First-principles data

According to r2SCAN+rVV10, a nanosheet of TaWTe4 has an E_vac − EF of 5.04 eV. At the DFT-PBEsol level, SnGe3Si2N8 in Imm2 (+1% isotropic strain within the (001) plane) (remark: doubtful) shows a direction-averaged hole mass mh (harmonic mean) of 0.962 m_0.